DFT results

Compound	Space group	System	Method	Result
monoclinic disodium cyanamide	C2/m	-	DFT-r2SCAN	static permittivity 6.1
K4Pb2Bi3Sb	Cm	-	DFT-PBEsol	energy of formation -0.17 eV/atom
tetragonal NbPt3	P4/mmm	-	DFT (LDA)	calculated band gap 0.00 eV
rhombohedral Al6Si5	R-3c	-1.6% biaxial strain parallel to (0001)	DFT-r2SCAN	energy relative to the unstrained cell 5.368 meV/atom; mean in-plane stress, positive in tension -2.837 GPa